First-principles data

compound  system  functional  remark  initial-state O 1s binding-energy shift (relative to its element's mean in the defect-free film) [eV]  initial-state O 1s binding-energy shift (relative to the same atom without the defect) [eV]
amorphous In-Ga-Zn oxide (In:Ga:Zn = 2:1:2)  O atom (bonded to 1 In and 2 Ga; 3.55 Å from the defect) at an O vacancy (charge +2; the missing O was bonded to 1 In, 1 Ga and 2 Zn; nearest metals Ga at 2.1 Å, Zn at 2.4 Å, In at 2.6 Å, Zn at 2.8 Å and In at 3.1 Å)  DFT-r2SCAN  not checked against measurements; a learned potential made the glass; includes a lasting rearrangement of the glass; without the cell's charged background, about 0.2 eV higher per unit of positive charge; with the core hole its sign may differ  0.51  0.63
amorphous oxide of In and Ga in the atomic ratio 1:5  O atom (bonded to 3 Ga; 2.64 Å from the defect) at an O vacancy holding one H (charge -1; as H on metal; the missing O was bonded to 3 Ga; nearest metals Ga at 1.4 Å, Ga at 1.9 Å, Ga at 2.0 Å, Ga at 3.2 Å and Ga at 3.5 Å)  DFT-r2SCAN  not checked against measurements; a learned potential made the glass; metals trap two of the electrons, and in HSE06 such forms are almost never as stable as charge +1; without the cell's charged background, about 0.2 eV higher per unit of positive charge; with the core hole its sign may differ  -0.05  -0.19
amorphous oxide of In and Zn in the atomic ratio 1:5  O atom (bonded to 4 Zn; 3.78 Å from the defect) at an O vacancy holding one H (charge +1; as H on metal; the missing O was bonded to 2 In and 2 Zn; nearest metals Zn at 1.9 Å, In at 2.2 Å, In at 2.4 Å, Zn at 2.7 Å and Zn at 3.6 Å)  DFT-r2SCAN  not checked against measurements; a learned potential made the glass; without the cell's charged background, about 0.2 eV higher per unit of positive charge; with the core hole its sign may differ  0.01  0.04
In-Ga-Zn oxide (amorphous, 1:2:1 metal atomic ratio)  O atom (bonded to 1 In and 2 Ga; 3.30 Å from the defect) at an O vacancy (charge 0; the missing O was bonded to 1 In and 2 Ga; nearest metals Ga at 1.6 Å, Ga at 1.6 Å, In at 2.9 Å, Ga at 3.1 Å and Zn at 3.1 Å)  DFT-r2SCAN  not checked against measurements; a learned potential made the glass; with the core hole its sign may differ  -0.20  -0.12
amorphous oxide of In and Zn in the atomic ratio 2:1  O atom (bonded to 4 In; to 3 In and 1 Zn without the defect; 2.11 Å from the defect) at an O vacancy holding one H (charge -1; as H on metal; the missing O was bonded to 2 In and 2 Zn; nearest metals Zn at 2.1 Å, Zn at 2.2 Å, In at 2.5 Å, In at 2.5 Å and In at 3.2 Å)  DFT-r2SCAN  not checked against measurements; a learned potential made the glass; the structure isn't a minimum in HSE06; it may ionize in a larger cell; metals trap two of the electrons, and in HSE06 such forms are almost never as stable as charge +1; includes a lasting rearrangement of the glass; without the cell's charged background, about 0.2 eV higher per unit of positive charge; with the core hole its sign may differ  0.17  0.56
amorphous In-Ga oxide (In:Ga = 1:1)  O atom (bonded to 1 In and 2 Ga; 2.48 Å from the defect) at an O vacancy (charge 0; the missing O was bonded to 3 In and 1 Ga; nearest metals In at 1.7 Å, Ga at 1.8 Å, In at 2.2 Å, In at 2.6 Å and Ga at 3.0 Å)  DFT-r2SCAN  not checked against measurements; a learned potential made the glass; with the core hole its sign may differ  0.04  0.23
amorphous oxide of In and Ga in the atomic ratio 1:2  O atom (bonded to 2 In and 1 Ga; 3.83 Å from the defect) at an O vacancy (charge +2; the missing O was bonded to 2 In and 2 Ga; nearest metals Ga at 2.3 Å, In at 2.4 Å, Ga at 2.4 Å, In at 2.4 Å and Ga at 3.3 Å)  DFT-r2SCAN  not checked against measurements; a learned potential made the glass; without the cell's charged background, about 0.2 eV higher per unit of positive charge; with the core hole its sign may differ  -0.10  0.25
amorphous InGaZnO4  O atom (bonded to 1 In and 2 Zn; 3.32 Å from the defect) at an O vacancy (charge +2; the missing O was bonded to 4 Zn; nearest metals Zn at 2.3 Å, Zn at 2.4 Å, Zn at 2.4 Å, Zn at 3.3 Å and Zn at 3.4 Å)  DFT-r2SCAN  not checked against measurements; a learned potential made the glass; without the cell's charged background, about 0.2 eV higher per unit of positive charge; with the core hole its sign may differ  -0.37  0.16
amorphous oxide of In and Ga in the atomic ratio 3:1  O atom (bonded to 3 In and 1 Ga; 3.09 Å from the defect) at interstitial H (charge +1; as a hydroxyl; nearest metals Ga at 2.4 Å, In at 2.6 Å, In at 2.7 Å, In at 2.8 Å and In at 3.1 Å)  DFT-r2SCAN  not checked against measurements; a learned potential made the glass; without the cell's charged background, about 0.2 eV higher per unit of positive charge; with the core hole its sign may differ  -0.54  0.05
In-Ga-Zn oxide (amorphous, 1:4:1 metal atomic ratio)  O atom (bonded to 1 In, 1 Ga and 1 Zn; 2.63 Å from the defect) at interstitial H (charge -1; as H on metal; nearest metals In at 1.9 Å, Ga at 1.9 Å, Zn at 2.6 Å, Ga at 2.8 Å and Zn at 3.1 Å)  DFT-r2SCAN  not checked against measurements; a learned potential made the glass; usually not the lowest form at this charge; includes a lasting rearrangement of the glass; without the cell's charged background, about 0.2 eV higher per unit of positive charge; with the core hole its sign may differ  -0.34  -0.37
amorphous In-Zn oxide (In:Zn = 5:1)  O atom (neighbours Zn at 2.00 Å (which has 4 O), In at 2.10 Å (6 O), In at 2.12 Å (5 O); 3.22 Å from the defect) at an O vacancy holding one H (charge +1; as H on metal; the missing O was bonded to 3 In and 1 Zn; nearest metals In at 2.1 Å, In at 2.2 Å, In at 2.6 Å, Zn at 3.3 Å and In at 3.4 Å)  DFT-r2SCAN  not checked against measurements; a learned potential made the glass; without the cell's charged background, about 0.2 eV higher per unit of positive charge; with the core hole its sign may differ  0.08  -0.36
amorphous oxide of Ga and Zn in the atomic ratio 1:1  O atom (bonded to 3 Ga; 3.00 Å from the defect) at an O vacancy (charge 0; the missing O was bonded to 2 Ga and 1 Zn; nearest metals Ga at 1.5 Å, Ga at 1.6 Å, Zn at 2.3 Å, Zn at 3.3 Å and Ga at 3.6 Å)  DFT-r2SCAN  not checked against measurements; a learned potential made the glass; with the core hole its sign may differ  0.34  -0.29
amorphous In-Ga-Zn oxide (In:Ga:Zn = 3:2:1)  O atom (bonded to 1 In, 1 Ga and 1 Zn; 3.51 Å from the defect) at an O vacancy (charge +2; the missing O was bonded to 1 In and 2 Ga; nearest metals Ga at 1.9 Å, Ga at 2.1 Å, In at 2.1 Å, In at 3.3 Å and Ga at 3.5 Å)  DFT-r2SCAN  not checked against measurements; a learned potential made the glass; includes a lasting rearrangement of the glass; without the cell's charged background, about 0.2 eV higher per unit of positive charge; with the core hole its sign may differ  -0.38  0.12
amorphous Ga-Zn oxide (Ga:Zn = 5:1)  O atom (bonded to 3 Ga; 3.70 Å from the defect) at interstitial H (charge +1; as a hydroxyl; nearest metals Ga at 2.4 Å, Zn at 2.5 Å, Ga at 3.0 Å, Ga at 3.1 Å and Ga at 3.2 Å)  DFT-r2SCAN  not checked against measurements; a learned potential made the glass; without the cell's charged background, about 0.2 eV higher per unit of positive charge; with the core hole its sign may differ  0.94  0.28
In-Ga-Zn oxide (amorphous, 4:1:1 metal atomic ratio)  O atom (bonded to 3 In and 1 Zn; 2.71 Å from the defect) at an O vacancy (charge 0; the missing O was bonded to 3 In and 2 Zn; nearest metals In at 1.5 Å, In at 2.3 Å, In at 2.4 Å, Zn at 2.4 Å and Zn at 2.5 Å)  DFT-r2SCAN  not checked against measurements; a learned potential made the glass; with the core hole its sign may differ  0.06  0.27
amorphous In-Ga oxide (In:Ga = 2:1)  O atom (bonded to 3 Ga; 3.67 Å from the defect) at interstitial H (charge +1; as a hydroxyl; nearest metals In at 2.4 Å, In at 2.4 Å, In at 3.0 Å, Ga at 3.1 Å and Ga at 3.1 Å)  DFT-r2SCAN  not checked against measurements; a learned potential made the glass; without the cell's charged background, about 0.2 eV higher per unit of positive charge; with the core hole its sign may differ  0.41  -0.01